{"formula": "Mn₂Ni₃Ga intermetallic", "sg": "P3̄m1", "xc": "r2SCAN", "formation energy per atom [eV atom⁻¹]": -0.3}
{"formula": "barium pyroborate (Ba₂B₂O₅)", "sg": "P2₁/c", "xc": "r2SCAN", "formation energy per atom [eV atom⁻¹]": -3.0}